Formula  Space group  Theory  Remark  top zone-centre optical mode [cm⁻¹]
MoSiAs  P4/nmm  DFT (PBE)  without LO-TO splitting  438